Calculated properties

ωB97M-V//r²SCAN+rVV10 gives the reaction O-Mn(EtCp)* + H2O + H2O → O-Mn(OH)* + EtCpH + H2O (co-reactant's ligand exchange; following O-H* + Mn(EtCp)2 → O-Mn(EtCp)* + EtCpH; the grafted Mn is bonded to one O and one OH of the surface) on α-cristobalite SiO2(101) terminated by 4.9 non-geminal single silanol groups per nm² (surface cell area 1.63 nm²) (remark: r2SCAN+rVV10 missed its lab check on barriers) an activation barrier (from the adsorbed state) of 1.33 eV, a transition-state energy (relative to the separated reactants) of -0.35 eV, a reverse barrier (from the adsorbed products) of 1.11 eV and an overall barrier (largest rise from any state to a later one, desorption included) of 1.99 eV.